Q: What does r2SCAN give for Pd8GeSb2 (space group C2/m)?
A: The heat of formation is -0.42 eV per atom.

Q: What does r2SCAN give for Nd3Os4Ge13 (space group Pm-3n)?
A: The average volume of neodymium atoms by Bader partitioning is 18.8 Å^3, the average volume of osmium atoms by Bader partitioning is 20.4 Å^3 and the average volume of germanium atoms by Bader partitioning is 18.6 Å^3.